First-principles data

Formula, System, Method, Remark, Result
"initially bare tetragonal SrTiO3(001), TiO2-ended, after replacing 9.9 O per nm² by 2 F each", 1.21 nm² cell, r²SCAN+rVV10, "a rebuilt layer, which a real surface needn't reach; the slab may be too thin", "pre-modification mean Bader charge, lifted surface Sr bonded to 5 added F 1.62 e; ⟨q_Bader⟩ after modification, lifted surface Sr bonded to 5 added F 1.74 e; mean d(Sr–O) of intact back bonds before modification (lifted surface Sr bearing 5 added F) 2.694 Å; final mean length of the Sr–O back bonds that survive modification, for surface Sr lifted and bonded to 5 added F 3.225 Å"
"initially bare Mo(211), after adsorbing 1.0 S per nm²", 0.97 nm² cell, r²SCAN+rVV10, r2SCAN+rVV10's magnetism here may be an artefact, "Q_Bader (mean, before modification) of surface Mo that ends up bonded to 1 added S -0.05 e; final-state mean Bader charge of surface molybdenum bonded to 1 added S 0.15 e; mean Mo–Mo back-bond length before modification, for back bonds that stay intact, surface Mo bonded to 1 of the added S 2.679 Å; final mean length of surviving Mo–Mo back bonds at surface Mo coordinated by 1 added S 2.695 Å"
"HBr/anatase-TiO2(001) (coverage 10.9 nm⁻², clean starting surface)", A = 1.28 nm² per surface cell, r²SCAN+rVV10, "a lower structure may exist; a rebuilt layer, which a real surface needn't reach; the starting surface has a lower form", "pre-modification mean Bader charge, lifted surface O bonded to 2 added H -1.10 e; ⟨q_Bader⟩ after modification, lifted surface O bonded to 2 added H -1.21 e"
"W(110), with half a layer of O in threefold hollows (2×1), after adsorbing 7.1 Cl per nm²", 1.13 nm² cell, r²SCAN+rVV10, "a rebuilt layer, which a real surface needn't reach", "Q_Bader (mean, before modification) of surface W that ends up bonded to 1 added Cl 0.51 e; final-state mean Bader charge of surface tungsten bonded to 1 added Cl 0.90 e; pre-modification mean length of intact back-bonds to O and W at surface W sites that receive 1 added Cl 2.635 Å; post-modification mean length of intact back-bonds to O and W at surface W sites with 1 added Cl 2.649 Å"
initially unpassivated InP(110) with oxygen adsorbed to an areal density of 8.2 atoms/nm², A = 1.47 nm² per surface cell, r²SCAN+rVV10, "a rebuilt layer, which a real surface needn't reach", "Q_Bader (mean, before modification) of surface In that ends up bonded to 1 added O 0.89 e; final-state mean Bader charge of surface indium bonded to 1 added O 1.09 e; starting mean length of the surviving In–P back bonds at surface In to which 1 added O will be bonded 2.535 Å; mean bond distance from surface In carrying 1 added O to its back-bonded P neighbours, intact bonds, after modification 2.551 Å"
"bare Au(111) following chlorine adsorption, 3.4 × 10¹⁴ cm⁻² Cl added", A = 0.87 nm² per surface cell, r²SCAN+rVV10, -, "Q_Bader (mean, before modification) of surface Au that ends up bonded to 1 added Cl -0.03 e; final-state mean Bader charge of surface gold bonded to 1 added Cl 0.10 e; mean Au–Au back-bond length before modification, for back bonds that stay intact, surface Au bonded to 1 of the added Cl 2.907 Å; final mean length of surviving Au–Au back bonds at surface Au coordinated by 1 added Cl 2.912 Å"
initially bare ZrN (100) (1.2 nm⁻² N → O), A = 0.84 nm² per surface cell, r²SCAN+rVV10, -, "Q_Bader (mean, before modification) of surface Zr that ends up bonded to 1 added O 1.98 e; final-state mean Bader charge of surface zirconium bonded to 1 added O 1.96 e; starting mean length of the surviving Zr–N back bonds at surface Zr to which 1 added O will be bonded 2.268 Å; mean bond distance from surface Zr carrying 1 added O to its back-bonded N neighbours, intact bonds, after modification 2.240 Å"
initially bare 4H-SiC(11-20) slab + 29.8 H nm⁻², A = 1.07 nm² per surface cell, r²SCAN+rVV10, "a rebuilt layer, which a real surface needn't reach", "pre-modification mean Bader charge, lifted surface C bonded to 2 added H -2.74 e; ⟨q_Bader⟩ after modification, lifted surface C bonded to 2 added H -1.48 e; mean d(C–Si) of intact back bonds before modification (lifted surface C bearing 2 added H) 1.772 Å; final mean length of the C–Si back bonds that survive modification, for surface C lifted and bonded to 2 added H 1.870 Å"